Crystal	Space group	System	Theory	Remark	Result
AsNiO4Rb	R-3, no. 148	-	r2SCAN+U	-	largest atomic moment 1.72 μB; magnetisation 0.00 T; lead of parallel spins over the best other order -5 meV per magnetic atom
(312)-oriented InMg4 surface	I4/m, no. 87	-	DFT (r2SCAN)	on (312), next to Mg	barrier to splitting gaseous H2 in r2SCAN 0.663 eV; transition-state energy for splitting H2 in r2SCAN 0.66 eV; energy of H2's fragments side by side in r2SCAN -0.60 eV
B2BaO6Zr	R-3, no. 148	-	DD-r2SCANH with spin-orbit coupling	-	calculated band gap 7.8 eV
CaMg6Zn2	P4/mmm	(112) surface	DFT (r2SCAN)	-	adsorption energy of whole N2 in r2SCAN -0.25 eV
Ag2GeS2Te	Cmc2_1, no. 36	-	r2SCAN+rVV10	-	shear modulus 13 GPa; Young's modulus 37 GPa
AuBi2Ni	P-3m1, no. 164	-	DFT (r2SCAN)	-	volume 22 Å³/atom
CNSc4	P2/m, no. 10	-	DFT (r2SCAN)	-	volume 17 Å³/atom
Bi2O9Te3	P2_1/c, no. 14	-	HSEsol	-	calculated least direct gap 4.06 eV; calculated band gap with spin-orbit coupling 3.77 eV; density 6.73 g/cm³; energy above competing phases 46 meV/atom